Simulation summary

an O vacancy holding one H in amorphous Ga-Zn oxide (Ga:Zn = 1:2), charge +1, with H bonded to Ga at 1.54 Å, and 2.71 Å from the nearest O
functional: r²SCAN
remark: a learned potential made the glass; this method's wavenumbers just missed their lab check
highest harmonic wavenumber of H: 1960 cm-1
Bader charge of H: -0.36 e

amorphous oxide of Ga and Zn in the atomic ratio 5:1, O atom (bonded to 3 Ga and 1 Zn; 3.79 Å from the defect) at interstitial H (charge +1; as a hydroxyl; nearest metals Ga at 2.4 Å, Ga at 2.6 Å, Ga at 2.6 Å, Ga at 2.8 Å and Ga at 3.4 Å)
functional: HSE06 on r2SCAN geometries
remark: such values missed their lab check; a learned potential made the glass; includes a lasting rearrangement of the glass
quadrupole coupling C_Q of ¹⁷O: -4.16 MHz